WMoSe₄, neutral Mo vacancy (V_Mo) in a sheet, 36 atoms/cell; DFT (PBE) (remark: doubtful); work function 4.82 eV
LaTe₃, two-dimensional (2D) nanosheet; DFT (PBE); density of states N(E) averaged over approximately EF ± 0.4 eV 0.269 states/eV per atom
YNi2Si2 [I4/mmm], Ag substituting for Ni, 1 in 10; DFT (PBEsol); density of states N(E) averaged over approximately EF ± 0.4 eV 0.566 states/eV per atom
CuCrS2 [R3m], neutral Cu vacancy, 28-atom cell, from the pure elements; PET-OMat-S (machine-learned potential); E_form -0.03 eV
HfZrSi₂O₈ [I-4m2], Ga replacing Si (Ga_Si) (site 2 of 2), substituted fraction x = 1/8; DFT-LDA; length of lattice vector a 6.556 angstrom; unit cell dimension c 5.988 angstrom; average distance from the dopant site to its 4 nearest neighbors 1.789 angstrom; volumetric strain based on volume per atom 1.420 %
trigonal GeSb₄Te₇; rev-vdW-DF2; length of lattice vector a 4.304 angstrom; unit cell dimension c 23.65 angstrom [lab value: a = 4.25, c = 23.852 Å (trigonal)]
KLiTa₂O₆ [R3], Sr replacing K (Sr_K), substituted fraction x = 1/4; DFT (PBEsol) (remark: doubtful); substitution energy E_sub -1.92 eV
Ti₂Ag [I4/mmm], Pt replacing Ag (Pt_Ag), substituted fraction x = 1/9; DFT-LDA (remark: doubtful: it includes the strain energy of another functional's geometry); substitution energy E_sub -1.65 eV
NiAu [C2/m], (001) slab, 17.1 Å slab; EAM (force field); γ_surf 1.33 J/m^2
MgZnTe₂ [P3m1]; r2SCAN meta-GGA; volume per atom 31.1 Å3/atom
MgCd₃S₂Se₂ [Cm], (010) slab, 6.3 Å slab; HSE06@PBE; ionisation energy 6.43 eV
Li₂ClBr [P3m1], (11-20) slab, 12.0 Å slab; DFT (PBE); calculated Eg (direct) 5.320 eV
RuCoAl₂ [P4/mmm]; DFT (PBEsol); volume per atom 12.3 Å3/atom
SrCa [Pm-3m]; r2SCAN meta-GGA; c11 11.27 GPa; c12 14.11 GPa; c44 8.65 GPa
ZnN₂O₆ [Pa-3], Al replacing Zn (Al_Zn), substituted fraction x = 1/4; DFT (PBE); net spin magnetisation per cell 1 μ_B; maximum site-projected spin moment 0.089 μ_B
pyrite-type ZnSe2 [Pa-3], neutral Zn vacancy, 24-atom cell, Zn-rich; MACE-MPA-0 (machine-learned potential); E_form 1.45 eV